| Compound | Case | Theory | d_min(I_ads···Cl_surf), nonbonded [Å] | Largest I-C bond length change upon adsorption [Å] | Largest change in d(C–C) from the free to the adsorbed molecule [Å] | Largest C-H bond length change upon adsorption [Å] |
|---|---|---|---|---|---|---|
| EtI adsorbed on Si(100)-(2×1), with one Cl on each dimer atom | adsorbed without dissociation, 0.85/nm² | r2SCAN+rVV10 | 3.78 | 0.003 | -0.001 | 0.001 |